According to HSE06, with the vacuum from r2SCAN+rVV10, the GaAlPS(0001) surface in P3̄m1, no. 164 has an ionization potential from the HSE06 hybrid functional of 5.09 eV and an EA (HSE06) of 3.31 eV.
At the HSE06, with the vacuum from r2SCAN+rVV10 level, the (10-10) surface of wurtzite AlP in P63mc (against: water) shows an ionization potential from the HSE06 hybrid functional of 6.14 eV and an EA (HSE06) of 3.51 eV.
At the HSE06, with the vacuum from r2SCAN+rVV10 level, the chalcopyrite BeSiP₂(110) surface shows an ionization potential from the HSE06 hybrid functional of 6.02 eV and an EA (HSE06) of 4.17 eV.
According to HSE06, with the vacuum from r2SCAN+rVV10, the (10-1) surface of Li2PbO3 in C2/c has an ionization potential from the HSE06 hybrid functional of 6.61 eV and an E_vac − E_CBM (HSE06, most stable face) of 4.03 eV.
According to HSE06, with the vacuum from r2SCAN+rVV10, the Hg₄In₃Ga₅S₁₆(110) surface in I4̄, no. 82 has an ionization potential from the HSE06 hybrid functional of 7.45 eV and an EA (HSE06) of 5.01 eV.
At the HSE06, with the vacuum from r2SCAN+rVV10 level, the PbCd₂F₆(112̄0) surface in P3̄1m, no. 162 shows an ionization potential from the HSE06 hybrid functional of 7.61 eV and an EA (HSE06) of 2.78 eV.
At the HSE06, with the vacuum from r2SCAN+rVV10 level, the B2 thallous chloride(100) surface shows an ionization potential from the HSE06 hybrid functional of 5.12 eV and an E_vac − E_CBM (HSE06, most stable face) of 2.38 eV.
At the HSE06, with the vacuum from r2SCAN+rVV10 level, the GaNbN₂(112̄0) surface in R3m, no. 160 shows an ionization potential from the HSE06 hybrid functional of 3.85 eV and an E_vac − E_CBM (HSE06, most stable face) of 3.08 eV.
According to HSE06, with the vacuum from r2SCAN+rVV10, the (110) surface plane of Na₂PbF₆ (sodium hexafluoroplumbate) in Immm, no. 71 has an ionization potential from the HSE06 hybrid functional of 10.61 eV and an EA (HSE06) of 6.29 eV.
According to HSE06, with the vacuum from r2SCAN+rVV10, the (100) surface of CuBe2AlTe4 in I-4 has an ionization potential from the HSE06 hybrid functional of 5.33 eV and an E_vac − E_CBM (HSE06, most stable face) of 3.03 eV.
At the HSE06, with the vacuum from r2SCAN+rVV10 level, the (101) surface of ThW2O8 in I4/m (against: GaAs) shows an ionization potential from the HSE06 hybrid functional of 9.94 eV and an EA (HSE06) of 4.51 eV.
According to HSE06, with the vacuum from r2SCAN+rVV10, the CaPbHg₃Cl₁₂(001) surface in C2, no. 5 has an ionization potential from the HSE06 hybrid functional of 8.42 eV and an E_vac − E_CBM (HSE06, most stable face) of 5.91 eV.
At the HSE06, with the vacuum from r2SCAN+rVV10 level, the (010) surface plane of InAsO₄ (indium(III) arsenate) in P2/c, no. 13 shows an ionization potential from the HSE06 hybrid functional of 9.74 eV and an EA (HSE06) of 6.57 eV.
At the HSE06, with the vacuum from r2SCAN+rVV10 level, the (112̄0) surface plane of PbSb₂O₆ (lead metaantimonate) in P3̄1m, no. 162 shows an ionization potential from the HSE06 hybrid functional of 7.34 eV and an EA (HSE06) of 3.94 eV.
According to HSE06, with the vacuum from r2SCAN+rVV10, the (100) surface plane of WO₂Cl₂ (tungsten dioxydichloride) in Cc, no. 9 has an ionization potential from the HSE06 hybrid functional of 8.88 eV and an EA (HSE06) of 5.69 eV.
At the HSE06, with the vacuum from r2SCAN+rVV10 level, the ZnGaAsI(0001) surface in P3̄m1, no. 164 shows an ionization potential from the HSE06 hybrid functional of 4.14 eV and an EA (HSE06) of 2.73 eV.
According to HSE06, with the vacuum from r2SCAN+rVV10, the Pb₂Ti₇SnO₂₀(010) surface in Cmm2, no. 35 (against: ZnO) has an ionization potential from the HSE06 hybrid functional of 8.20 eV and an EA (HSE06) of 5.68 eV.
According to HSE06, with the vacuum from r2SCAN+rVV10, the Al₂TeSe(0001) surface in P3̄m1, no. 164 has an ionization potential from the HSE06 hybrid functional of 5.48 eV and an EA (HSE06) of 3.83 eV.
At the HSE06, with the vacuum from r2SCAN level, the (001) surface of KLiY2O4 in P2/m shows an ionization potential from the HSE06 hybrid functional of 5.69 eV and an EA (HSE06) of -0.11 eV.
At the HSE06, with the vacuum from r2SCAN+rVV10 level, the BiCuW₂O₈(001) surface in P1̄, no. 2 shows an ionization potential from the HSE06 hybrid functional of 5.20 eV and an E_vac − E_CBM (HSE06, most stable face) of 2.92 eV.
According to HSE06, with the vacuum from r2SCAN+rVV10, the (01-12) surface of YGaF6 in R-3 (against: GaAs) has an ionization potential from the HSE06 hybrid functional of 10.69 eV and an EA (HSE06) of 1.39 eV.
According to HSE06, with the vacuum from r2SCAN+rVV10, the ThAl₂As₂Te₂(0001) surface in P3̄m1, no. 164 has an ionization potential from the HSE06 hybrid functional of 5.17 eV and an E_vac − E_CBM (HSE06, most stable face) of 4.22 eV.
At the HSE06, with the vacuum from r2SCAN+rVV10 level, the BeInF₅(011) surface in Pnma, no. 62 (against: InP) shows an ionization potential from the HSE06 hybrid functional of 10.76 eV and an EA (HSE06) of 3.08 eV.
According to HSE06, with the vacuum from r2SCAN+rVV10, the IrPTe(001) surface in Pbca, no. 61 has an ionization potential from the HSE06 hybrid functional of 5.43 eV and an E_vac − E_CBM (HSE06, most stable face) of 3.69 eV.